Task: estimate the DD-r2SCAN result for a substitutional manganese impurity at the indium site in bixbyite indium(III) oxide in #206 (global-minimum configuration found for each charge state) (remark: the supercell may bias an open shell's anisotropy; not checked against measurements).
Answer: lowest principal value of the defect elastic dipole, q = +1, Fermi energy at the valence-band maximum (expansion positive) -13.3 eV, elastic dipole tensor, middle principal component, q = +1, E_F at VBM, positive if the defect expands the lattice -13.3 eV and maximum principal elastic dipole, charge +1, E_F − E_VBM = 0 (positive for expansion) -9.7 eV

Q: What does DD-r2SCAN give for a nitrogen vacancy in wurtzite aluminum nitride in #186 (global-minimum configuration found for each charge state) (remark: the spin is unsure; not checked against measurements)?
A: The lowest principal value of the defect elastic dipole, q = -1, Fermi energy at the valence-band maximum (expansion positive) is -4.9 eV, the elastic dipole tensor, middle principal component, q = -1, E_F at VBM, positive if the defect expands the lattice is -0.4 eV and the maximum principal elastic dipole, charge -1, E_F − E_VBM = 0 (positive for expansion) is 11.9 eV.

Task: estimate the r²SCAN result for P on Si's site next to interstitial O in β-Si3N4 in P63/m (in its lowest form at each charge) (remark: the pair may not be bound; not checked against measurements).
Answer: lowest principal value of the defect elastic dipole, q = +1, Fermi energy at the valence-band maximum (expansion positive) -1.9 eV, elastic dipole tensor, middle principal component, q = +1, E_F at VBM, positive if the defect expands the lattice 2.0 eV and maximum principal elastic dipole, charge +1, E_F − E_VBM = 0 (positive for expansion) 16.3 eV

Task: estimate the HSE result for a sodium interstitial paired with zinc on a lattice site in c-silicon (global-minimum configuration found for each charge state).
Answer: lowest eigenvalue of the elastic dipole tensor in charge state 0 (positive for lattice expansion) 6.6 eV, median of the three elastic dipole tensor eigenvalues for the defect with charge 0 (positive when the crystal tends to expand) 12.3 eV and largest principal value of the elastic dipole tensor in charge state 0 (positive for lattice expansion) 13.1 eV

Task: estimate the HSE result for interstitial O in HfZrO4 in Pc (an ordered alloy, in its lowest form at each charge) (remark: not checked against measurements).
Answer: lowest principal value of the defect elastic dipole, q = -2, Fermi energy at the valence-band maximum (expansion positive) 1.7 eV, elastic dipole tensor, middle principal component, q = -2, E_F at VBM, positive if the defect expands the lattice 8.0 eV and maximum principal elastic dipole, charge -2, E_F − E_VBM = 0 (positive for expansion) 19.2 eV

Q: What does HSE give for iridium on a lattice site in C (carbon) in #227 (global-minimum configuration found for each charge state)?
A: The lowest principal value of the defect elastic dipole, q = -1, Fermi energy at the valence-band maximum (expansion positive) is 36.0 eV, the elastic dipole tensor, middle principal component, q = -1, E_F at VBM, positive if the defect expands the lattice is 36.0 eV and the maximum principal elastic dipole, charge -1, E_F − E_VBM = 0 (positive for expansion) is 51.9 eV.

Task: estimate the HSEsol result for a substitutional tin impurity at the gallium site paired with a substitutional lithium impurity at the zinc site in InGaZnO4 (IGZO) in #10 (ordered-cation model, ground-state structure for each q) (remark: the supercell may bias an open shell's anisotropy; not checked against measurements).
Answer: lowest principal value of the defect elastic dipole, q = +1, Fermi energy at the valence-band maximum (expansion positive) 7.5 eV, elastic dipole tensor, middle principal component, q = +1, E_F at VBM, positive if the defect expands the lattice 8.0 eV and maximum principal elastic dipole, charge +1, E_F − E_VBM = 0 (positive for expansion) 10.9 eV

Task: estimate the HSE result for interstitial Ni in wurtzite GaN in P63mc (in the lowest form on its migration path) (remark: not checked against measurements).
Answer: lowest eigenvalue of the elastic dipole tensor in charge state 0 (positive for lattice expansion) 14.0 eV, median of the three elastic dipole tensor eigenvalues for the defect with charge 0 (positive when the crystal tends to expand) 14.9 eV and largest principal value of the elastic dipole tensor in charge state 0 (positive for lattice expansion) 18.9 eV

Q: What does r²SCAN give for an iridium interstitial in 4H-silicon carbide (global-minimum configuration found for each charge state) (remark: not checked against measurements)?
A: The lowest principal value of the defect elastic dipole, q = -1, Fermi energy at the valence-band maximum (expansion positive) is 20.4 eV, the elastic dipole tensor, middle principal component, q = -1, E_F at VBM, positive if the defect expands the lattice is 26.4 eV and the maximum principal elastic dipole, charge -1, E_F − E_VBM = 0 (positive for expansion) is 40.3 eV.

Task: estimate the r²SCAN result for P on Ge's site next to interstitial O in zinc-blende SiGe in F-43m (an ordered alloy, in its lowest form at each charge) (remark: not checked against measurements).
Answer: lowest principal value of the defect elastic dipole, q = -1, Fermi energy at the valence-band maximum (expansion positive) -2.9 eV, elastic dipole tensor, middle principal component, q = -1, E_F at VBM, positive if the defect expands the lattice 0.3 eV and maximum principal elastic dipole, charge -1, E_F − E_VBM = 0 (positive for expansion) 2.4 eV

Task: estimate the RPBE result for Al on Ru's site next to a vacancy of Ru in hcp Ru in P63/mmc (in the lowest form on its migration path) (remark: a rival form or path lies close; the same calculation in PBEsol missed its lab check).
Answer: lowest eigenvalue of the elastic dipole tensor (positive for lattice expansion) -7.1 eV, intermediate eigenvalue of the elastic dipole tensor (positive for lattice expansion) -6.9 eV and P_1 (elastic dipole principal values ordered P_1 ≥ P_2 ≥ P_3, positive for dilatation of the crystal) -2.9 eV

Q: What does DD-r2SCAN give for a substitutional nitrogen impurity at the oxygen site paired with a substitutional fluorine impurity at the oxygen site in B1 magnesia (global-minimum configuration found for each charge state) (remark: not checked against measurements)?
A: The lowest eigenvalue of the elastic dipole tensor in charge state 0 (positive for lattice expansion) is 5.5 eV, the median of the three elastic dipole tensor eigenvalues for the defect with charge 0 (positive when the crystal tends to expand) is 5.7 eV and the largest principal value of the elastic dipole tensor in charge state 0 (positive for lattice expansion) is 6.1 eV.

Q: What does r²SCAN give for a substitutional magnesium impurity at the zinc site in B4 zinc(II) oxide (global-minimum configuration found for each charge state) (remark: not checked against measurements)?
A: The lowest eigenvalue of the elastic dipole tensor in charge state 0 (positive for lattice expansion) is -0.3 eV, the median of the three elastic dipole tensor eigenvalues for the defect with charge 0 (positive when the crystal tends to expand) is 0.1 eV and the largest principal value of the elastic dipole tensor in charge state 0 (positive for lattice expansion) is 0.1 eV.

Task: estimate the HSE result for C on O's site next to interstitial H in β-Ga2O3 in C2/m (in its lowest form at each charge) (remark: not checked against measurements).
Answer: lowest principal value of the defect elastic dipole, q = +1, Fermi energy at the valence-band maximum (expansion positive) -1.5 eV, elastic dipole tensor, middle principal component, q = +1, E_F at VBM, positive if the defect expands the lattice 12.7 eV and maximum principal elastic dipole, charge +1, E_F − E_VBM = 0 (positive for expansion) 14.9 eV

Task: estimate the HSE result for As on Si's site next to N on O's site in α-quartz SiO2 in P3221 (in its lowest form at each charge) (remark: the supercell may bias an open shell's anisotropy; not checked against measurements).
Answer: lowest principal value of the defect elastic dipole, q = +1, Fermi energy at the valence-band maximum (expansion positive) -2.5 eV, elastic dipole tensor, middle principal component, q = +1, E_F at VBM, positive if the defect expands the lattice -1.3 eV and maximum principal elastic dipole, charge +1, E_F − E_VBM = 0 (positive for expansion) 0.1 eV

Q: What does DD-r2SCAN give for Ti on Hf's site next to interstitial N in monoclinic HfO2 in P21/c (in its lowest form at each charge) (remark: not checked against measurements)?
A: The lowest principal value of the defect elastic dipole, q = -1, Fermi energy at the valence-band maximum (expansion positive) is -5.8 eV, the elastic dipole tensor, middle principal component, q = -1, E_F at VBM, positive if the defect expands the lattice is 5.0 eV and the maximum principal elastic dipole, charge -1, E_F − E_VBM = 0 (positive for expansion) is 8.9 eV.